amorphous indium-gallium oxide (1:1 In:Ga), In atom (bonded to 6 O at 2.04 to 2.40 Å), defect-free, quenched sample 2
functional: LAK on r2SCAN geometries
remark: such values missed their lab check, which had only other elements; a learned potential made the glass
¹¹⁵In NQCC (C_Q): -347 MHz

perovskite compound LaLuO$_{3}$, (001) film at +3% biaxial strain, space group P21/m, pseudocubic axes a ≤ b
functional: PBEsol on r2SCAN+rVV10 geometries
remark: not checked against measurements
site-averaged aa component of the La Born effective charge tensor: 4.30 e
avg. La Born effective charge (BEC, bb component): 3.75 e
Born effective charge along c averaged over all La ions: 4.26 e
site-averaged aa component of the Lu Born effective charge tensor: 3.77 e
avg. Lu Born effective charge (BEC, bb component): 3.79 e
Born effective charge along c averaged over all Lu ions: 3.88 e

amorphous 10:1:1 indium-gallium-zinc oxide, In atom (bonded to 6 O; 3.91 Å from the defect) at interstitial H (charge -1; as a hydroxyl; nearest metals Zn at 2.5 Å, In at 2.6 Å, In at 2.7 Å, In at 3.4 Å and In at 3.6 Å)
functional: r2SCAN meta-GGA
remark: not checked against measurements; a learned potential made the glass; it may ionize in a larger cell; metals trap two of the electrons, and in HSE06 such forms are almost never as stable as charge +1; includes a lasting rearrangement of the glass; without the cell's charged background, about 0.2 eV higher per unit of positive charge; with the core hole its sign may differ
initial-state In 1s core-level shift (CLS) from the mean In binding energy in the defect-free film: -0.17 eV
In 1s BE shift (initial state only, same atom, defective minus pristine): 0.03 eV

hydroxylated β-Ga$_{2}$O$_{3}$(010) surface with 5.8 terminal and 5.8 bridging OH groups per nm², band of the bend of OH bonded to two Ga (the 6th highest in wavenumber of 6 such; 2 modes per cell), 1.4 nm² cell
functional: r2SCAN+rVV10
remark: such values missed their lab check in r2SCAN+rVV10; noisy force constants
intensity-weighted band centre (harmonic): 635 cm-1

cubic indium(III) phosphide [F$\bar{4}$3m], Cd-O pair (Cd$_{In}$–O$_{P}$), charge 0, C3v symmetry, local vibrational mode: the highest of 2, 2-fold degenerate
functional: r2SCAN meta-GGA
remark: the structure may be metastable in r2SCAN
kinetic energy distribution (KED) fraction for the O atom in the defect: 0.90

amorphous indium-zinc oxide (2:1 In:Zn), In atom (bonded to 6 O; 3.80 Å from the defect) at an O vacancy (charge 0; the missing O was bonded to 3 In; nearest metals In at 1.7 Å, In at 1.8 Å, In at 2.8 Å, In at 3.3 Å and In at 3.7 Å)
functional: LAK on r2SCAN geometries
remark: such values missed their lab check, which had only other elements; a learned potential made the glass
¹¹⁵In NQCC (C_Q): 132 MHz

Si-O• centre near the interface of SiO$_{2}$ on Si(001), model 2, 3.4 Å into the amorphous SiO2 from interface 2, total charge 0, reaction: O-H + H′2 → O-H′ + HH′
functional: r2SCAN + transition-state theory with a kT/h prefactor
remark: one path at one site in one model; the same calculation in HSE06 missed its lab check
log₁₀ of the forward reaction rate (s⁻¹) including zero-point energy at 125 °C: -18.3
log₁₀ of the forward reaction rate (s⁻¹) including zero-point energy at 400 °C: -5.3
log10 k_−1 (k_−1 in s⁻¹, reverse step, ZPE-corrected) at 125 °C: -18.6
log10 k_−1 (k_−1 in s⁻¹, reverse step, ZPE-corrected) at 400 °C: -5.5

TiN(111), with a full layer of F in the places of the next N
functional: PBEsol ΔSCF on r2SCAN+rVV10 geometries
remark: its lab check passed, but had no case like this; an idealized termination; its calibration, in a metal, may not carry over
E$_{B}$(Ti 2p3/2) in the bulk (interior line, E$_{F}$ = 0, calibrated to one experimental peak): 454.76 eV